Computed values

Calculations on a fluorine-on-oxygen substitution in Al2CuAgO4 in P-6m2 (Wyckoff site 2g, x = 0, y = 0, z = 0.18, growth conditions minimizing the defect's E_form) with r2SCAN with HSE06 band edges (remark: further charges may be stable) yield a formation energy (EF = Eg/2) of 1.83 eV. With DFT-r2SCAN, we obtain for the (11-20) surface plane of Sr3CoC3N3 in P63/m (top layer N (out of SrN), then Sr (out of SrN), N (out of SrN), C, Sr (out of SrN) and SrCN, from the bulk band edges) a conduction band minimum below the vacuum level of 1.28 eV. With DFT-HSE06, we obtain for As on Ge's site next to Si on Ge's site in rutile GeO2 in P42/mnm (remark: shallow levels aren't counted) a highest stable q of 1 e and a lowest charge at which the defect is stable of -1 e. With DFT-r2SCAN, we obtain for the (010) surface of BaCuO2 in Cmcm (ending in O over Ba, from the bulk band edges) a conduction band minimum below the vacuum level of 1.63 eV. Calculations on the (110) surface of La2YSi2 in P4/mbm (ending in half a plane of Y over La) with DFT-r2SCAN yield a direction-averaged surface stress (tensile positive) of 1.2 N/m. Calculations on a tin-on-bismuth substitution in Ta2Bi4O11 in P-1 (2i site at (0.07, 0.05, 0.32), under the growth conditions most favorable for the defect) with r2SCAN with HSE06 band edges yield a formation energy (EF = Eg/2) of 1.32 eV. Calculations on the (10-11) surface plane of β-MoSi2 in P6222 (top layer Si, then MoSi) with DFT-r2SCAN yield an electron work function of 4.72 eV. When MoSi2 (I4/mmm) is measured, the work function is 4.73 eV. With r2SCAN+rVV10 with HSE06 band edges, we obtain for a bromine-on-selenium substitution in 1T-HfSe2 (under the most favorable growth conditions for the defect) a formation energy (charge +1, Fermi level at VBM) of -0.94 eV and a formation energy (charge 0, Fermi level at VBM) of 0.20 eV. Calculations on the (110) surface plane of OsSr2H6 in Fm-3m (top layer 2 H, then Sr2OsH2, from the bulk band edges) with DFT-HSE06 yield an ionization potential (IP) of 4.96 eV. Calculations on the (10-10) surface of Eu4OBr6 in P63mc (ending in Br over 2 Br, from the bulk band edges) with r2SCAN+rVV10 yield a conduction band minimum below the vacuum level of 2.17 eV. Calculations on the (10-1) surface plane of CoCa2SbO6 in P21/c (top layer 2 O, then O, from the bulk band edges) with DFT-HSE06 yield a conduction band minimum below the vacuum level of 4.16 eV. With DFT-r2SCAN, we obtain for the (100) surface plane of InLa2Ge2 in P4/mbm (top layer In, then Ge and, on the other side, top layer Ge, then La) a mean E_surf of 0.85 J m-2 and a mean tensile surface stress averaged over in-plane directions of 0.7 N/m. With DFT-HSE06, we obtain for a hydrogen interstitial defect in Te2Se in P63mc a (+/0) level relative to the valence band maximum of 0.80 eV and a (+/0) level's depth below the conduction band minimum of 0.00 eV. With DFT-r2SCAN, we obtain for the (101) surface plane of AgCsF3 in I4/mcm (top layer half a layer of F, then half a layer of Ag, half a layer of F and CsF) a direction-averaged surface stress (tensile positive) of 0.0 N/m. Calculations on a disordered solid solution of Ni0.492Pd0.508 in Fm-3m with DFT-r2SCAN yield a ΔH_mix of 31.8 meV/atom, a regular solution parameter Ω of 0.127 eV per shared site, a net magnetic spin moment μ_spin of 0.58 μB per atom, a mass density of 10.55 g/cm³ and a relative volume deviation from Vegard's law of 3.2 %. With r2SCAN with HSE06 band edges, we obtain for N on O's site in MgTeO4 in P2/c (site 4g at 0.28 0.4 0.07, in equilibrium with the phases into which the crystal would decompose) (remark: further charges may be stable) a formation energy (EF = Eg/2) of 4.30 eV. Calculations on a nitrogen-on-oxygen substitution in Hg2AsO4F in C2/c (at (0.2, 0.34, 0.68), Wyckoff 8f, μi from equilibrium with the crystal's decomposition phases) with r2SCAN with HSE06 band edges yield a formation energy (charge 0, Fermi level at VBM) of 4.51 eV and a formation energy (charge -1, Fermi level at VBM) of 5.96 eV. Calculations on the (201) surface plane of Hf4C3O in Cmmm (top layer Hf4C3O, then Hf4C3O) with DFT-r2SCAN yield an electron work function of 2.84 eV. With DFT-HSE06, we obtain for B on Si's site next to interstitial Cu in alpha-quartz SiO2 in P3221 a (+/0) level relative to the valence band maximum of 2.69 eV and a (+/0) level's depth below the conduction band minimum of 5.09 eV. Calculations on an isolated Si impurity in AlTi3C4 in Pm-3m with DFT-r2SCAN (remark: it replaces Al; with a chemical potential of -0.39 eV for the replaced atom) yield a solution energy referenced to the solute's elemental chemical potential of -0.10 eV. Calculations on the (116) surface plane of Ga2CuAsTe2 in I-4m2 (top layer Ga2CuAsTe2, then Ga2CuAsTe2, from the bulk band edges) with DFT-HSE06 yield a conduction band minimum below the vacuum level of 4.10 eV. Calculations on the oxygen vacancy in Ga12SrO19 in P63/mmc (Wyck. 6h, x/a = 0.82, y/b = 0.64, z/c = 0.25, allowed chemical potentials that minimize the defect's E_f) with r2SCAN with HSE06 band edges (remark: further charges may be stable; By its imaginary polar vibration the perfect crystal would distort at 0 K, and these numbers are for the undistorted form) yield a formation energy (EF = Eg/2) of -0.25 eV. With DFT-r2SCAN, we obtain for the (10-10) surface of NiAs-type RhBi in P63/mmc (ending in Bi over 2 Rh) a Δz of surface Bi (positive away from the slab center) of -0.11 Å. Calculations on the (101) surface plane of HgBa2S3 in Pnma (top layer Ba, then S, S and S, from the bulk band edges) with r2SCAN+rVV10 yield a conduction band minimum below the vacuum level of 1.87 eV. Calculations on the (100) surface plane of AgSbSe2F6 in C2/c (top layer Se, then F, from the bulk band edges) with DFT-r2SCAN yield an ionization potential (IP) of 6.01 eV. With DFT-r2SCAN, we obtain for the (001) surface plane of Ca2PO3N in Pnma (top layer Ca, then 2 O) a Δz of surface Ca (positive away from the slab center) of -0.19 Å. Calculations on the (0001) surface of Ba6Y2W3O18 in R-3m (ending in Ba over 3 O, from the bulk band edges) with DFT-r2SCAN yield a conduction band minimum below the vacuum level of 1.88 eV. With DFT-HSE06, we obtain for a germanium-on-phosphorus substitution in AgP15 in P-1 (Wyckoff site 2i, x = 0.37, y = 0.55, z = 0.63) a (+/0) level relative to the valence band maximum of 0.04 eV, a (+/0) level's depth below the conduction band minimum of 1.61 eV, a (0/−) level relative to the valence band maximum of 0.63 eV and a (0/−) level's depth below the conduction band minimum of 1.02 eV. With r2SCAN with HSE06 band edges, we obtain for the strontium vacancy in Ruddlesden-Popper Al2La2SrO7 an emission FWHM at room temperature for electron capture in charge state -1 of 0.73 eV. Calculations on wurtzite-kesterite ZnCu2SiS4 with DFT-r2SCAN yield a calculated bandgap of 2.13 eV. When ZnCu2SiS4 (α, orthorhombic) is measured, the band gap is 3.25 eV. Calculations on a disordered solid solution of W0.738Mo0.262S2 in P63/mmc with DFT-HSE06 yield an Ec(K) − E_VBM of 1.61 eV. Calculations on an isolated Ir impurity in Cr5Ge3 in I4/mcm with DFT-r2SCAN (remark: it replaces Ge) yield a solution energy referenced to the solute chemical potential at saturation of -0.41 eV and a solute-induced volume change of -0.3 Å³ per solute atom.